First-principles data

Lu2CoGa8 (P4/mmm) (r2SCAN structure) was studied in PBEsol + Boltzmann transport with a constant mean free path (remark: not checked against measurements), where its transverse Lorentz-force magnetoresistance Δρ/ρ (mean over three axes, B × MFP = 100 T nm) equals 2.7 %, its transverse Lorentz-force magnetoresistance Δρ/ρ (mean over three axes, B × MFP = 1000 T nm) equals 56 %, its longitudinal Lorentz-force magnetoresistance Δρ/ρ$_0$ (three-axis mean, B × mean free path = 100 T nm) equals 1.2 % and its longitudinal Lorentz-force magnetoresistance Δρ/ρ$_0$ (three-axis mean, B × mean free path = 1000 T nm) equals 16 %.

Within PBEsol + Boltzmann transport with a constant mean free path, B2 MgAg (Pm-3m) (r2SCAN structure) (remark: not checked against measurements) is found to have a transverse Lorentz-force magnetoresistance Δρ/ρ (mean over three axes, B × MFP = 100 T nm) of 0.45 %, a transverse Lorentz-force magnetoresistance Δρ/ρ (mean over three axes, B × MFP = 1000 T nm) of 17 %, a longitudinal Lorentz-force magnetoresistance Δρ/ρ$_0$ (three-axis mean, B × mean free path = 100 T nm) of 0.18 % and a longitudinal Lorentz-force magnetoresistance Δρ/ρ$_0$ (three-axis mean, B × mean free path = 1000 T nm) of 6.5 %.

Within HSE06 + Boltzmann transport with a constant mean free path, CaZnSn (P6$_3$mc, hexagonal) (r2SCAN structure) (remark: not checked against measurements) is found to have a transverse Lorentz-force magnetoresistance Δρ/ρ (mean over three axes, B × MFP = 100 T nm) of 2.2 %, a transverse Lorentz-force magnetoresistance Δρ/ρ (mean over three axes, B × MFP = 1000 T nm) of 130 %, a longitudinal Lorentz-force magnetoresistance Δρ/ρ$_0$ (three-axis mean, B × mean free path = 100 T nm) of 0.30 % and a longitudinal Lorentz-force magnetoresistance Δρ/ρ$_0$ (three-axis mean, B × mean free path = 1000 T nm) of 6.6 %.

NbNiAs$_2$ (Pnma, orthorhombic) (r2SCAN structure, axes b < a < c) was studied in LAK + Boltzmann transport with a constant mean free path (remark: not checked against measurements), where its transverse Lorentz-force magnetoresistance Δρ/ρ (mean over three axes, B × MFP = 100 T nm) equals 2.0 %, its transverse Lorentz-force magnetoresistance Δρ/ρ (mean over three axes, B × MFP = 1000 T nm) equals 53 %, its longitudinal Lorentz-force magnetoresistance Δρ/ρ$_0$ (three-axis mean, B × mean free path = 100 T nm) equals 1.0 % and its longitudinal Lorentz-force magnetoresistance Δρ/ρ$_0$ (three-axis mean, B × mean free path = 1000 T nm) equals 24 %.

Hf5CuSb3 (P63/mcm) (r2SCAN structure) was studied in LAK + Boltzmann transport with a constant mean free path (remark: not checked against measurements), where its transverse Lorentz-force magnetoresistance Δρ/ρ (mean over three axes, B × MFP = 100 T nm) equals 3.0 %, its transverse Lorentz-force magnetoresistance Δρ/ρ (mean over three axes, B × MFP = 1000 T nm) equals 57 %, its longitudinal Lorentz-force magnetoresistance Δρ/ρ$_0$ (three-axis mean, B × mean free path = 100 T nm) equals 1.5 % and its longitudinal Lorentz-force magnetoresistance Δρ/ρ$_0$ (three-axis mean, B × mean free path = 1000 T nm) equals 23 %.

SrBi$_3$ (Pm$\bar{3}$m, cubic) (r2SCAN structure) was studied in LAK + Boltzmann transport with a constant mean free path (remark: not checked against measurements; without dispersion, so weakly bound layers or chains may lie too far apart), where its transverse Lorentz-force magnetoresistance Δρ/ρ (mean over three axes, B × MFP = 100 T nm) equals 1.7 %, its transverse Lorentz-force magnetoresistance Δρ/ρ (mean over three axes, B × MFP = 1000 T nm) equals 41 %, its longitudinal Lorentz-force magnetoresistance Δρ/ρ$_0$ (three-axis mean, B × mean free path = 100 T nm) equals 0.73 % and its longitudinal Lorentz-force magnetoresistance Δρ/ρ$_0$ (three-axis mean, B × mean free path = 1000 T nm) equals 12 %.

Within LAK + Boltzmann transport with a constant mean free path, LaOs2 (P63/mmc) (r2SCAN structure) (remark: not checked against measurements) is found to have a transverse Lorentz-force magnetoresistance Δρ/ρ (mean over three axes, B × MFP = 100 T nm) of 2.4 %, a transverse Lorentz-force magnetoresistance Δρ/ρ (mean over three axes, B × MFP = 1000 T nm) of 53 %, a longitudinal Lorentz-force magnetoresistance Δρ/ρ$_0$ (three-axis mean, B × mean free path = 100 T nm) of 0.84 % and a longitudinal Lorentz-force magnetoresistance Δρ/ρ$_0$ (three-axis mean, B × mean free path = 1000 T nm) of 11 %.

Within PBEsol + Boltzmann transport with a constant mean free path, CaPtSn (Pnma, orthorhombic) (r2SCAN structure, axes b < a < c) (remark: not checked against measurements) is found to have a transverse Lorentz-force magnetoresistance Δρ/ρ (mean over three axes, B × MFP = 100 T nm) of 2.1 %, a transverse Lorentz-force magnetoresistance Δρ/ρ (mean over three axes, B × MFP = 1000 T nm) of 42 %, a longitudinal Lorentz-force magnetoresistance Δρ/ρ$_0$ (three-axis mean, B × mean free path = 100 T nm) of 1.0 % and a longitudinal Lorentz-force magnetoresistance Δρ/ρ$_0$ (three-axis mean, B × mean free path = 1000 T nm) of 18 %.

LuPdSn (P$\bar{6}$2m, hexagonal) (r2SCAN structure) was studied in PBEsol + Boltzmann transport with a constant mean free path (remark: not checked against measurements), where its transverse Lorentz-force magnetoresistance Δρ/ρ (mean over three axes, B × MFP = 100 T nm) equals 1.2 %, its transverse Lorentz-force magnetoresistance Δρ/ρ (mean over three axes, B × MFP = 1000 T nm) equals 34 %, its longitudinal Lorentz-force magnetoresistance Δρ/ρ$_0$ (three-axis mean, B × mean free path = 100 T nm) equals 0.57 % and its longitudinal Lorentz-force magnetoresistance Δρ/ρ$_0$ (three-axis mean, B × mean free path = 1000 T nm) equals 14 %.

Li2Sr3 (P42/mnm) (r2SCAN structure) was studied in HSE06 + Boltzmann transport with a constant mean free path (remark: not checked against measurements; the structure isn't fully relaxed), where its transverse Lorentz-force magnetoresistance Δρ/ρ (mean over three axes, B × MFP = 100 T nm) equals 9.8 %, its transverse Lorentz-force magnetoresistance Δρ/ρ (mean over three axes, B × MFP = 1000 T nm) equals 150 %, its longitudinal Lorentz-force magnetoresistance Δρ/ρ$_0$ (three-axis mean, B × mean free path = 100 T nm) equals 6.0 % and its longitudinal Lorentz-force magnetoresistance Δρ/ρ$_0$ (three-axis mean, B × mean free path = 1000 T nm) equals 52 %.

Within PBEsol + Boltzmann transport with a constant mean free path, copper disulphide (Pnnm, orthorhombic) (r2SCAN structure, axes c < a < b) (remark: not checked against measurements) is found to have a transverse Lorentz-force magnetoresistance Δρ/ρ (mean over three axes, B × MFP = 100 T nm) of 0.33 %, a transverse Lorentz-force magnetoresistance Δρ/ρ (mean over three axes, B × MFP = 1000 T nm) of 12 %, a longitudinal Lorentz-force magnetoresistance Δρ/ρ$_0$ (three-axis mean, B × mean free path = 100 T nm) of 0.19 % and a longitudinal Lorentz-force magnetoresistance Δρ/ρ$_0$ (three-axis mean, B × mean free path = 1000 T nm) of 6.7 %.

Y$_2$RhSi$_3$ (P6$_3$/mmc, hexagonal) (r2SCAN structure) was studied in PBEsol + Boltzmann transport with a constant mean free path (remark: not checked against measurements), where its transverse Lorentz-force magnetoresistance Δρ/ρ (mean over three axes, B × MFP = 100 T nm) equals 5.2 %, its transverse Lorentz-force magnetoresistance Δρ/ρ (mean over three axes, B × MFP = 1000 T nm) equals 110 %, its longitudinal Lorentz-force magnetoresistance Δρ/ρ$_0$ (three-axis mean, B × mean free path = 100 T nm) equals 2.3 % and its longitudinal Lorentz-force magnetoresistance Δρ/ρ$_0$ (three-axis mean, B × mean free path = 1000 T nm) equals 25 %.

Nb7P4 (C2/m) (r2SCAN structure, axes b < c < a) was studied in r2SCAN + Boltzmann transport with a constant mean free path (remark: not checked against measurements), where its transverse Lorentz-force magnetoresistance Δρ/ρ (mean over three axes, B × MFP = 100 T nm) equals 5.6 %, its transverse Lorentz-force magnetoresistance Δρ/ρ (mean over three axes, B × MFP = 1000 T nm) equals 99 %, its longitudinal Lorentz-force magnetoresistance Δρ/ρ$_0$ (three-axis mean, B × mean free path = 100 T nm) equals 3.4 % and its longitudinal Lorentz-force magnetoresistance Δρ/ρ$_0$ (three-axis mean, B × mean free path = 1000 T nm) equals 46 %.

Within r2SCAN + Boltzmann transport with a constant mean free path, Li$_2$PtH$_2$ (Immm, orthorhombic) (r2SCAN structure, axes a < b < c) (remark: not checked against measurements) is found to have a transverse Lorentz-force magnetoresistance Δρ/ρ (mean over three axes, B × MFP = 100 T nm) of 0.90 %, a transverse Lorentz-force magnetoresistance Δρ/ρ (mean over three axes, B × MFP = 1000 T nm) of 26 %, a longitudinal Lorentz-force magnetoresistance Δρ/ρ$_0$ (three-axis mean, B × mean free path = 100 T nm) of 0.88 % and a longitudinal Lorentz-force magnetoresistance Δρ/ρ$_0$ (three-axis mean, B × mean free path = 1000 T nm) of 23 %.

Mg2Ir5ZnB2 (P4/mbm, tetragonal) (r2SCAN-optimized geometry) was studied in PBEsol + Boltzmann transport with a constant mean free path (remark: not checked against measurements), where its transverse Lorentz-force magnetoresistance Δρ/ρ (mean over three axes, B × MFP = 100 T nm) equals 5.3 %, its transverse Lorentz-force magnetoresistance Δρ/ρ (mean over three axes, B × MFP = 1000 T nm) equals 120 %, its longitudinal Lorentz-force magnetoresistance Δρ/ρ$_0$ (three-axis mean, B × mean free path = 100 T nm) equals 4.3 % and its longitudinal Lorentz-force magnetoresistance Δρ/ρ$_0$ (three-axis mean, B × mean free path = 1000 T nm) equals 73 %.

Within r2SCAN + SOC + Boltzmann transport with a constant mean free path, rhodium monosilicide (P2$_1$/c, monoclinic) (r2SCAN structure, axes a < b < c) (remark: not checked against measurements) is found to have a transverse Lorentz-force magnetoresistance Δρ/ρ (mean over three axes, B × MFP = 100 T nm) of 1.0 %, a transverse Lorentz-force magnetoresistance Δρ/ρ (mean over three axes, B × MFP = 1000 T nm) of 69 %, a longitudinal Lorentz-force magnetoresistance Δρ/ρ$_0$ (three-axis mean, B × mean free path = 100 T nm) of 0.11 % and a longitudinal Lorentz-force magnetoresistance Δρ/ρ$_0$ (three-axis mean, B × mean free path = 1000 T nm) of 2.7 %.